DFT results

| Compound | Space group | Theory | Remark | Net magnetic moment [μB/atom] |
|---|---|---|---|---|
| CuGd₃O₆ | P1̄, #2 | r2SCAN+U | - | 0.00 |
| CdMg₃Se₄ | Pmn2₁, #31 | r2SCAN+rVV10 | - | 0.00 |
| SnAu₆Ca₂ | P3̄m1, #164 | r²SCAN | - | 0.00 |
| TiBi₁₆Sr₇O₄₈ | P3̄1m, #162 | GGA-PBEsol | - | 0.00 |
| KSbTe2 | R-3m | r2SCANh | - | 0.00 |
| Heusler InAu₂Pr | - | r²SCAN | 4f moments left out | 0.00 |
| Mg₅Sc | P6̄2m, #189 | r²SCAN | - | 0.00 |
| In₇HoSb₂₄S₄₈ | Cm, #8 | HSE06+D3 | 4f moments left out | 0.00 |